Simulation summary

crystal	symmetry	theory	modulus of rigidity (G) [GPa]	Young's modulus [GPa]
Zr4BN	P4122	r²SCAN	65	165